At the r2SCAN level, an O atom (bonded to 1 In and 2 Zn; 1.98 Å from the defect) at interstitial H (charge +1; as a hydroxyl; nearest metals Zn at 2.5 Å, In at 2.6 Å, In at 2.7 Å, In at 2.9 Å and In at 3.1 Å) in non-crystalline In-Zn oxide of metal composition In:Zn = 5:1 (remark: such values missed their lab check; a learned potential made the glass) shows a quadrupole coupling C_Q of ¹⁷O of 3.18 MHz and a field-gradient asymmetry η of 0.28.
At the r2SCAN level, an O atom (of a hydroxyl; neighbours Ga at 1.87 Å (which has 4 O), Ga at 1.88 Å (4 O); H at 1.014 Å; 1.01 Å from the defect) at interstitial H (charge +1; as a hydroxyl; nearest metals Ga at 2.3 Å, Ga at 2.4 Å, Ga at 2.7 Å, Ga at 2.8 Å and In at 2.9 Å) in amorphous In-Ga oxide (In:Ga = 1:1) (remark: such values missed their lab check; a learned potential made the glass) shows a quadrupole coupling C_Q of ¹⁷O of 6.80 MHz and a field-gradient asymmetry η of 0.18.
At the LAK on r2SCAN geometries level, an O atom (bonded to 2 Ga and 1 Zn; 3.05 Å from the defect) at an O vacancy holding one H (charge +1; as H on metal; the missing O was bonded to 2 Ga and 2 Zn; nearest metals Zn at 1.9 Å, Ga at 1.9 Å, Zn at 2.4 Å, Ga at 2.4 Å and Zn at 3.4 Å) in amorphous Ga-Zn oxide (Ga:Zn = 2:1) (remark: such values missed their lab check; a learned potential made the glass) shows a quadrupole coupling C_Q of ¹⁷O of 4.87 MHz.
At the LAK on r2SCAN geometries level, an O atom (bonded to 1 In and 3 Zn; 3.13 Å from the defect) at an O vacancy holding one H (charge -1; as H on metal; the missing O was bonded to 2 In and 2 Zn; nearest metals Zn at 1.8 Å, Zn at 1.9 Å, In at 2.4 Å, In at 3.1 Å and Zn at 3.5 Å) in amorphous In-Ga-Zn-O (In:Ga:Zn = 2:1:3) (remark: such values missed their lab check; a learned potential made the glass; the structure isn't a minimum in HSE06; it may ionize in a larger cell; metals trap two of the electrons, and in HSE06 such forms are almost never as stable as charge +1) shows a quadrupole coupling C_Q of ¹⁷O of -1.71 MHz.
At the r2SCAN level, an O atom (bonded to 3 In and 1 Zn; 2.94 Å from the defect) at an O vacancy (charge +2; the missing O was bonded to 3 In; nearest metals In at 2.1 Å, In at 2.5 Å, In at 2.8 Å, Zn at 3.0 Å and Zn at 3.3 Å) in non-crystalline In-Zn oxide of metal composition In:Zn = 2:1 (remark: such values missed their lab check; a learned potential made the glass; includes a lasting rearrangement of the glass) shows a quadrupole coupling C_Q of ¹⁷O of -1.34 MHz and a field-gradient asymmetry η of 0.76.
According to HSE06 on r2SCAN geometries, an O atom (bonded to 1 Ga and 2 Zn; 2.93 Å from the defect) at an O vacancy (charge 0; the missing O was bonded to 1 Ga and 2 Zn; nearest metals Zn at 1.6 Å, Ga at 1.6 Å, Zn at 2.1 Å, Zn at 3.3 Å and Ga at 3.3 Å) in amorphous In-Ga-Zn-O (In:Ga:Zn = 1:1:2) (remark: such values missed their lab check; a learned potential made the glass; includes a lasting rearrangement of the glass) has a quadrupole coupling C_Q of ¹⁷O of 3.97 MHz.
At the r2SCAN level, an O atom (bonded to 2 Ga and 1 Zn; 2.02 Å from the defect) at interstitial H (charge +1; as a hydroxyl; nearest metals Ga at 2.6 Å, In at 2.7 Å, In at 2.7 Å, Zn at 3.2 Å and Ga at 3.2 Å) in amorphous In-Ga-Zn-O (In:Ga:Zn = 2:3:1) (remark: such values missed their lab check; a learned potential made the glass; includes a lasting rearrangement of the glass) shows a quadrupole coupling C_Q of ¹⁷O of 3.77 MHz and a field-gradient asymmetry η of 0.73.
According to HSE06 on r2SCAN geometries, an O atom (bonded to 2 In and 2 Zn; 2.57 Å from the defect) at an O vacancy holding one H (charge -1; as H on metal; the missing O was bonded to 2 In and 1 Zn; nearest metals In at 1.5 Å, In at 1.8 Å, Zn at 2.1 Å, Ga at 3.3 Å and Zn at 3.5 Å) in a-InGaZnO₄ at a low density of 5.24 g/cm³ (remark: such values missed their lab check; a learned potential made the glass; it may ionize in a larger cell; metals trap two of the electrons, and in HSE06 such forms are almost never as stable as charge +1) has a quadrupole coupling C_Q of ¹⁷O of -2.36 MHz.
According to HSE06 on r2SCAN geometries, an O atom (bonded to 3 Ga; 2.68 Å from the defect) at interstitial H (charge -1; as H on metal; nearest metals Ga at 1.5 Å, In at 2.2 Å, Ga at 2.7 Å, Ga at 3.1 Å and Ga at 3.2 Å) in non-crystalline In-Ga oxide of metal composition In:Ga = 1:5 (remark: such values missed their lab check; a learned potential made the glass; usually not the lowest form at this charge) has a quadrupole coupling C_Q of ¹⁷O of 5.35 MHz.
At the HSE06 on r2SCAN geometries level, an O atom (bonded to 2 In and 2 Zn; 2.66 Å from the defect) at an O vacancy holding two H (charge 0; as two H on metals; the missing O was bonded to 2 In, 1 Ga and 1 Zn; nearest metals Zn at 1.7 Å, Ga at 2.0 Å, In at 2.8 Å, In at 2.8 Å and In at 3.2 Å) in amorphous In-Ga-Zn-O (In:Ga:Zn = 3:2:1) (remark: such values missed their lab check; a learned potential made the glass; includes a lasting rearrangement of the glass) shows a quadrupole coupling C_Q of ¹⁷O of -2.39 MHz.
According to HSE06 on r2SCAN geometries, an O atom (bonded to 2 In and 2 Zn; 2.50 Å from the defect) at interstitial H (charge -1; as H on metal; nearest metals Zn at 1.6 Å, Zn at 1.6 Å, In at 2.9 Å, In at 2.9 Å and In at 3.2 Å) in amorphous In-Zn oxide (In:Zn = 1:1) (remark: such values missed their lab check; a learned potential made the glass; usually not the lowest form at this charge; includes a lasting rearrangement of the glass) has a quadrupole coupling C_Q of ¹⁷O of 4.50 MHz.
According to r2SCAN, an O atom (bonded to 2 In and 1 Ga; 2.97 Å from the defect) at an O vacancy with one H 3.7 Å away (charge -1; as H on metal; the missing O was bonded to 1 In, 1 Ga and 1 Zn; the metals nearest to the vacant site are In at 2.2 Å, In at 2.6 Å, Ga at 3.3 Å, Zn at 3.6 Å and Ga at 3.8 Å) in amorphous In-Ga-Zn-O (In:Ga:Zn = 2:1:1) (remark: such values missed their lab check; a learned potential made the glass; it may ionize in a larger cell; metals trap two of the electrons, and in HSE06 such forms are almost never as stable as charge +1; includes a lasting rearrangement of the glass) has a quadrupole coupling C_Q of ¹⁷O of 5.69 MHz and a field-gradient asymmetry η of 0.72.
According to LAK on r2SCAN geometries, an O atom (neighbours Ga at 1.95 Å (which has 5 O), Ga at 1.99 Å (6 O), In at 2.13 Å (6 O), Ga at 2.34 Å (5 O); 2.4 Å from the defect) at interstitial H (charge -1; as H on metal; nearest metals Ga at 1.7 Å, Ga at 1.9 Å, In at 3.3 Å, Ga at 3.4 Å and Ga at 3.4 Å) in amorphous In-Ga oxide (In:Ga = 1:2) (remark: such values missed their lab check; a learned potential made the glass; usually not the lowest form at this charge) has a quadrupole coupling C_Q of ¹⁷O of 1.57 MHz and a field-gradient asymmetry η of 0.52.
According to LAK on r2SCAN geometries, an O atom (bonded to 3 In and 1 Ga; 2.83 Å from the defect) at two interstitial H from a split H2 (charge 0; as one H on metal and a hydroxyl; the metals nearest to either H are In at 1.7 Å, Ga at 2.5 Å, In at 2.7 Å, In at 2.8 Å and In at 3.0 Å) in non-crystalline In-Ga oxide of metal composition In:Ga = 2:1 (remark: such values missed their lab check; a learned potential made the glass) has a quadrupole coupling C_Q of ¹⁷O of -1.41 MHz.
According to HSE06 on r2SCAN geometries, an O atom (bonded to 4 In; 3.61 Å from the defect) at interstitial H (charge -1; as a hydroxyl; nearest metals In at 2.7 Å, In at 2.8 Å, In at 2.8 Å, In at 3.0 Å and In at 3.0 Å) in amorphous In-Ga-Zn-O (In:Ga:Zn = 10:1:1) (remark: such values missed their lab check; a learned potential made the glass; metals trap two of the electrons, and in HSE06 such forms are almost never as stable as charge +1; includes a lasting rearrangement of the glass) has a quadrupole coupling C_Q of ¹⁷O of -1.82 MHz.
At the r2SCAN level, an O atom (bonded to 3 In and 1 Zn; 3.77 Å from the defect) at an O vacancy with one H 3.8 Å away (charge -1; as H on metal; the missing O was bonded to 1 Ga and 2 Zn; the metals nearest to the vacant site are In at 1.6 Å, In at 1.8 Å, Zn at 1.9 Å, Zn at 3.5 Å and In at 3.6 Å) in amorphous In-Ga-Zn-O (In:Ga:Zn = 5:1:3) (remark: such values missed their lab check; a learned potential made the glass; it may ionize in a larger cell; metals trap two of the electrons, and in HSE06 such forms are almost never as stable as charge +1) shows a quadrupole coupling C_Q of ¹⁷O of 1.22 MHz and a field-gradient asymmetry η of 0.05.
According to r2SCAN, an O atom (bonded to 2 Ga and 2 Zn at 1.88 to 2.30 Å) in amorphous Ga-Zn oxide (Ga:Zn = 1:1) (defect-free, quenched sample 4) (remark: such values missed their lab check; a learned potential made the glass) has a quadrupole coupling C_Q of ¹⁷O of -2.81 MHz and a field-gradient asymmetry η of 0.41.
According to LAK on r2SCAN geometries, an O atom (bonded to 4 Zn; 3.66 Å from the defect) at interstitial H (charge -1; as a hydroxyl; nearest metals Zn at 2.2 Å, Zn at 2.4 Å, In at 2.5 Å, Zn at 2.7 Å and In at 2.7 Å) in amorphous In-Ga-Zn-O (In:Ga:Zn = 5:1:6) (remark: such values missed their lab check; a learned potential made the glass; it may ionize in a larger cell; metals trap two of the electrons, and in HSE06 such forms are almost never as stable as charge +1) has a quadrupole coupling C_Q of ¹⁷O of 1.83 MHz.
According to r2SCAN, an O atom (bonded to 1 Ga and 2 Zn; 3.53 Å from the defect) at an O vacancy holding one H (charge +1; as H on metal; the missing O was bonded to 2 Ga and 1 Zn; nearest metals Ga at 1.9 Å, Ga at 2.0 Å, Zn at 2.6 Å, Zn at 3.0 Å and Zn at 3.4 Å) in non-crystalline Ga-Zn oxide of metal composition Ga:Zn = 1:5 (remark: such values missed their lab check; a learned potential made the glass) has a quadrupole coupling C_Q of ¹⁷O of 5.61 MHz and a field-gradient asymmetry η of 0.32.
At the r2SCAN level, an O atom (bonded to 4 Ga at 1.89 to 2.20 Å) in amorphous In-Ga-Zn oxide (In:Ga:Zn = 1:4:1) (defect-free, quenched sample 7) (remark: such values missed their lab check; a learned potential made the glass) shows a quadrupole coupling C_Q of ¹⁷O of -3.40 MHz and a field-gradient asymmetry η of 0.80.
According to LAK on r2SCAN geometries, an O atom (bonded to 3 Ga; 2.99 Å from the defect) at an O vacancy holding one H (charge +1; as H on metal; the missing O was bonded to 3 Ga and 1 Zn; nearest metals Ga at 1.7 Å, Ga at 2.1 Å, Ga at 2.3 Å, Zn at 2.8 Å and Ga at 3.5 Å) in amorphous Ga-Zn oxide (Ga:Zn = 5:1) (remark: such values missed their lab check; a learned potential made the glass) has a quadrupole coupling C_Q of ¹⁷O of 3.65 MHz.
According to HSE06 on r2SCAN geometries, an O atom (bonded to 1 Ga and 2 Zn; 3.88 Å from the defect) at an O vacancy holding one H (charge -1; as H on metal; the missing O was bonded to 1 Ga and 3 Zn; nearest metals Zn at 1.3 Å, Ga at 1.7 Å, Zn at 2.0 Å, Zn at 2.1 Å and Zn at 3.2 Å) in amorphous Ga-Zn oxide (Ga:Zn = 1:2) (remark: such values missed their lab check; a learned potential made the glass; it may ionize in a larger cell; metals trap two of the electrons, and in HSE06 such forms are almost never as stable as charge +1) has a quadrupole coupling C_Q of ¹⁷O of 5.06 MHz.